Computed values

## Zn diffusion along the Σ3 (112)[1-10] symmetric tilt grain boundary in bcc Mo
PBEsol results
remark: the same calculation in r2SCAN missed its lab check
Em of the Zn–vacancy complex on Mo sites, ∥ [1-10]: 1.44 eV
Em of the Zn–vacancy complex on Mo sites, ∥ [11-1]: 1.24 eV